First-principles data

Hf2VCN2 (Cm) / GGA-PBEsol (remark: without LO-TO splitting) / highest Γ-point phonon frequency: 633 cm^-1